formula & space group & case & theory & remark & result \\
\hline
monoclinic Sc₅C₃As & C2/m & - & DFT (r2SCAN) & - & theoretical density 4.00 g/cm3; signed distance to the hull of all other phases (positive above) 43 meV per atom; energy of cohesion 5.92 eV per atom; DOS at EF 0.26 per eV per atom \\
MnCo2B2 & P-3m1 & - & DFT (r2SCAN) & - & theoretical density 6.70 g/cm3; signed distance to the hull of all other phases (positive above) 311 meV per atom; energy of cohesion 5.04 eV per atom; DOS at EF 0.41 per eV per atom \\
CrTiN & P4/nmm & (001) surface & DFT (r2SCAN) & - & E_vac − EF 3.1 eV \\
orthorhombic Zn₃(PO₄)₂ & Fdd2 & - & DFT (r2SCAN) & - & net magnetic moment μ 0.0 Bohr magnetons per atom \\
tetragonal LaMg₂GaO₅ & I4/mcm & - & DFT (r2SCAN) & - & volume 12 Å3/atom \\
orthorhombic BiCuNi₂O₄ & Cmce & no spin & r2SCAN+rVV10 & - & volume 12 Å3/atom \\
Bi2O(SeO3)Se & C2/m & - & r2SCAN+rVV10 & - & ΔHf -0.9 eV per atom \\
monoclinic BeAlBO₄ & Pc & - & DFT (r2SCAN) & - & ΔHf -2.9 eV per atom \\
Nb5O7 & P4/mmm & - & DFT (r2SCAN) & - & ΔHf -2.5 eV per atom \\
hexagonal Zr₃Ti₃Cr₆Ge₅Si & P6̄2m & (112̄3) face & DFT (r2SCAN) & - & γ_surf 2.0 J m⁻² \\
orthorhombic TiGaSn & Pmmm & - & DFT (r2SCAN) & - & volume 21 Å3/atom \\
rhombohedral Sr₃NiO₄ & R3̄c & - & r2SCAN+U & - & volume 16 Å3/atom \\
rhombohedral Li₂SrIn₂Ge₂ & R3̄m & (011̄5) face & DFT (r2SCAN) & - & γ_surf 0.6 J m⁻² \\
Mn2SnGe & P21/m & - & DFT (r2SCAN) & the magnetic order is undecided & highest magnetic moment on any atom 3.70 μ_B; magnetisation μ0M 1.00 T; absolute spin polarisation at the Fermi level 20 %; energy advantage of parallel spin alignment over the best alternative arrangement 0.0 meV per magnetic atom \\
TaNb3Be4B4 & P42cm & - & DFT (r2SCAN) & - & net magnetic moment μ 0.0 Bohr magnetons per atom \\
orthorhombic LaScSnO₅ & Pnma & - & r2SCAN+rVV10 & - & computed E_gap 3.3 eV \\